First-principles data

clean (0001) surface of ruthenium, methoxo(methyl)bis(methylcyclopentadienyl)hafnium adsorbed on a full inhibitor layer of pyridine (bound by pyridine → pyridine*; 2.5 per nm²), less one molecule per cell,, simulation cell cross-section 1.57 nm²
functional: r2SCAN+rVV10
minimum interatomic distance between C of the adsorbed molecule and Ru of the substrate surface: 2.25 Å
vertical distance of the precursor's Hf above the undisturbed layer's highest heavy atom: 2.3 Å
net charge of the adsorbed molecule by Bader charge analysis: -0.13 e